First-principles data

With DFT-r2SCAN, we obtain for cesium protactinium oxide (CsPaO$_{3}$) (C2/m) a crystallographic density D$_{x}$ of 6.22 g/cm^3, an E$_{compound}$ − E$_{competing}$ phases of 51 meV/atom and an E$_{coh}$ of 6.37 eV/atom.
With DFT-r2SCAN, we obtain for Lu7InNb8O31 (P1) a crystallographic density D$_{x}$ of 7.52 g/cm^3 and an E$_{coh}$ of 6.92 eV/atom.
Calculations on platinum bismuth antimonide (Pt$_{4}$Bi$_{3}$Sb$_{5}$) (R3) with DFT-r2SCAN yield a crystallographic density D$_{x}$ of 11.62 g/cm^3, an E$_{compound}$ − E$_{competing}$ phases of 14 meV/atom, an E$_{coh}$ of 3.95 eV/atom and a N(E$_{F}$) of 0.15 per eV per atom.
Calculations on NaSrPaZrO$_{6}$ (R3) with DFT-r2SCAN yield a crystallographic density D$_{x}$ of 5.73 g/cm^3, an E$_{compound}$ − E$_{competing}$ phases of 69 meV/atom and an E$_{coh}$ of 6.61 eV/atom.
In the lab, Ta3Si (PTi3 type, P42/n) shows a density of 14.11 g/cm³. With DFT-r2SCAN, we obtain for tantalum silicide (Ta$_{3}$Si) (Cmcm) a crystallographic density D$_{x}$ of 14.05 g/cm^3, an E$_{compound}$ − E$_{competing}$ phases of 45 meV/atom, an E$_{coh}$ of 7.57 eV/atom and a N(E$_{F}$) of 0.43 per eV per atom.
With DFT-r2SCAN, we obtain for Ba3Ta5O15 (P4/mbm) a crystallographic density D$_{x}$ of 8.13 g/cm^3, an E$_{compound}$ − E$_{competing}$ phases of -5 meV/atom, an E$_{coh}$ of 7.11 eV/atom and a N(E$_{F}$) of 0.10 per eV per atom.
With r2SCAN+rVV10, we obtain for sodium vanadium selenide (Na$_{3}$VSe$_{4}$) (P2$_{1}$/c) a crystallographic density D$_{x}$ of 3.58 g/cm^3, an E$_{compound}$ − E$_{competing}$ phases of -17 meV/atom and an E$_{coh}$ of 3.48 eV/atom.
With r2SCAN+rVV10, we obtain for KSr$_{2}$ThCu$_{3}$Zn (P3m1) a crystallographic density D$_{x}$ of 4.63 g/cm^3, an E$_{compound}$ − E$_{competing}$ phases of 41 meV/atom, an E$_{coh}$ of 3.25 eV/atom and a N(E$_{F}$) of 0.75 per eV per atom.
With vdW-DF3-opt2, we obtain for ordered Ba$_{2}$Zr$_{0.75}$Ti$_{0.25}$Se$_{0.5}$S$_{3.5}$ (Cmmm) (nonmagnetic calculation) a crystallographic density D$_{x}$ of 4.44 g/cm^3.
With r2SCAN+U, we obtain for lanthanum bismuth oxide (La$_{5}$Bi$_{3}$O$_{12}$) (P2$_{1}$2$_{1}$2$_{1}$) a crystallographic density D$_{x}$ of 7.02 g/cm^3 and an E$_{compound}$ − E$_{competing}$ phases of 47 meV/atom.
With DFT-r2SCAN, we obtain for intermetallic Nb$_{5}$Re$_{2}$Os (I4/mmm) a crystallographic density D$_{x}$ of 12.92 g/cm^3, an E$_{compound}$ − E$_{competing}$ phases of 17 meV/atom, an E$_{coh}$ of 7.24 eV/atom and a N(E$_{F}$) of 0.56 per eV per atom.
With DFT-r2SCAN, we obtain for tungsten osmium nitride (W$_{2}$OsN) (P6$_{3}$/mmc) a crystallographic density D$_{x}$ of 18.98 g/cm^3, an E$_{compound}$ − E$_{competing}$ phases of 84 meV/atom, an E$_{coh}$ of 7.42 eV/atom and a N(E$_{F}$) of 0.25 per eV per atom.
Experiment gives Rh (Fm-3m) a cohesive energy of 5.75 eV per atom (0 K). Experiment gives Rh (ccp, Fm-3m) a density of 12.41 g/cm³ (293 K). Calculations on Rh (Cm) with DFT-r2SCAN yield a crystallographic density D$_{x}$ of 11.98 g/cm^3, an E$_{compound}$ − E$_{competing}$ phases of 79 meV/atom, an E$_{coh}$ of 5.36 eV/atom and a N(E$_{F}$) of 1.30 per eV per atom.
Calculations on Mo$_{31}$SiO$_{47}$N (P1) with r2SCAN+U yield a crystallographic density D$_{x}$ of 6.59 g/cm^3 and an E$_{compound}$ − E$_{competing}$ phases of 24 meV/atom.
Calculations on scandium zinc nitride (Sc$_{3}$Zn$_{3}$N) (Fd$\bar{3}$m) with DFT-r2SCAN yield a crystallographic density D$_{x}$ of 5.31 g/cm^3, an E$_{compound}$ − E$_{competing}$ phases of -3 meV/atom, an E$_{coh}$ of 3.96 eV/atom and a N(E$_{F}$) of 0.41 per eV per atom.
With r2SCAN+D4, we obtain for BiO(IO$_{3}$) (Pca2$_{1}$) a crystallographic density D$_{x}$ of 7.47 g/cm^3 and an E$_{compound}$ − E$_{competing}$ phases of -41 meV/atom.
With DFT-r2SCAN, we obtain for iron manganese silicide (Fe$_{2}$MnSi) (Fm$\bar{3}$m) a crystallographic density D$_{x}$ of 7.51 g/cm^3, an E$_{compound}$ − E$_{competing}$ phases of 85 meV/atom, an E$_{coh}$ of 4.49 eV/atom and a N(E$_{F}$) of 0.58 per eV per atom.
With DFT-r2SCAN, we obtain for strontium indium sulfide (SrIn$_{2}$S$_{4}$) (Cccm) a crystallographic density D$_{x}$ of 4.02 g/cm^3, an E$_{compound}$ − E$_{competing}$ phases of 16 meV/atom and an E$_{coh}$ of 3.91 eV/atom.
Calculations on rubidium zinc arsenide (RbZn$_{4}$As$_{3}$) (P4/mmm) with r2SCAN+rVV10 yield a crystallographic density D$_{x}$ of 5.42 g/cm^3, an E$_{compound}$ − E$_{competing}$ phases of -18 meV/atom and an E$_{coh}$ of 2.48 eV/atom.
Calculations on MnCo2Al4 (R-3m) with DFT-r2SCAN yield a crystallographic density D$_{x}$ of 5.05 g/cm^3, an E$_{compound}$ − E$_{competing}$ phases of 22 meV/atom, an E$_{coh}$ of 4.27 eV/atom and a N(E$_{F}$) of 0.33 per eV per atom.
Calculations on iron nickel phosphide (Fe$_{2}$Ni$_{6}$P) (Cmmm) with DFT (LDA) yield a crystallographic density D$_{x}$ of 8.63 g/cm^3 and a N(E$_{F}$) of 0.65 per eV per atom.
Calculations on GaAl3O6 (Ia-3) with DFT-r2SCAN yield a crystallographic density D$_{x}$ of 4.52 g/cm^3, an E$_{compound}$ − E$_{competing}$ phases of 58 meV/atom and an E$_{coh}$ of 6.00 eV/atom.
With r2SCAN+rVV10, we obtain for ordered Ge$_{0.25}$Si$_{0.75}$ (P$\bar{3}$m1) a crystallographic density D$_{x}$ of 3.16 g/cm^3, an E$_{compound}$ − E$_{competing}$ phases of 22 meV/atom and an E$_{coh}$ of 4.61 eV/atom.
With DFT-r2SCAN, we obtain for NiCu2Zn2 (I4/mmm) a crystallographic density D$_{x}$ of 8.83 g/cm^3, an E$_{compound}$ − E$_{competing}$ phases of 15 meV/atom, an E$_{coh}$ of 3.22 eV/atom and a N(E$_{F}$) of 0.33 per eV per atom.